First-principles data

[r2SCAN+rVV10//rev-vdW-DF2] dissociation step *SiBrCH3 → *CH3 + *SiBr on the (110) facet of Mo (remark: the same calculation in rev-vdW-DF2 missed its lab check): activation barrier from the adsorbed reactant = 0.36 eV
[r2SCAN+rVV10//rev-vdW-DF2] reaction Ir(MeCp)(chd)* → Ir(cyclo[C(CH2)CHCHCHCH])(chd)* + H* on Ir(211), chd: 1,3-cyclohexadiene (remark: the same calculation in rev-vdW-DF2 missed its lab check; an adsorbate's ring lies on the surface, and has nearly left its metal): activation barrier from the adsorbed reactant = 1.45 eV
[rev-vdW-DF2] adsorbed CH3CH(CH3)OH → adsorbed CH3CH(CH3)O + adsorbed H on Rh(111) bearing 2.5 Me-amd ligands per nm², 1.57 nm² cell, Me-amd: N,N'-dimethylacetamidinate (remark: this method missed its lab check on clean surfaces' barriers): activation barrier from the adsorbed reactant = 0.71 eV
[optB88-vdW//rev-vdW-DF2] reaction Ru(hfac)2(CO)2* → Ru(hfac)2(CO)* + CO* on Ru(0001) precovered with 3.8 CO per nm², 1.59 nm² cell, hfac: hexafluoroacetylacetonate (remark: the same calculation in rev-vdW-DF2 missed its lab check on clean surfaces' barriers): activation barrier from the adsorbed reactant = 0.13 eV, energy of the transition state less that on the clean surface, both relative to the gas = 0.19 eV
[r2SCAN+rVV10//rev-vdW-DF2] SiHCl3* → SiCl3* + H* over Ni/Si-terminated NiSi(111) carrying 1.9 dmap/nm², 1.54 nm² cell, dmap: 1-dimethylamino-2-propoxide (remark: the same calculation in rev-vdW-DF2 missed its lab check on clean surfaces' barriers; the layer has a lower arrangement that the search missed; the barrier may be too low, as DFT didn't follow the whole path): activation barrier from the adsorbed reactant = 0.45 eV, energy of the transition state relative to the gas-phase reactant = 0.04 eV
[optB88-vdW//rev-vdW-DF2] reaction Cu(dmap)2* → Cu(CH3N(CH3)CH2CH(CH2)O)(dmap)* + H* on Al-terminated θ-CuAl2(001) precovered with 16.4 H per nm², 1.83 nm² cell, dmap: 1-dimethylamino-2-propoxide (remark: the same calculation in rev-vdW-DF2 missed its lab check on clean surfaces' barriers; the surface itself rearranges; a bond is so stretched that an adsorbate may be little more than its pieces; the layer rearranges into a higher form than its reference, and a lower one may exist; an adsorbed state may be short-lived; it may split as it lands; the barrier may be far too high, as the path may not begin at the reactant's lowest pose; may include a further rebuilding of the surface): activation barrier from the adsorbed reactant = 3.46 eV
[RPBE//rev-vdW-DF2] TiBr4(a) → TiBr3(a) + Br(a) on Al-terminated Al3Ti(110) predosed to a coverage of 17.1 H atoms/nm², 1.4 nm² surface supercell (remark: the layer rearranges into a higher form than its reference, and a lower one may exist; the search may have missed a lower arrangement of the layer): activation barrier from the adsorbed reactant = 0.72 eV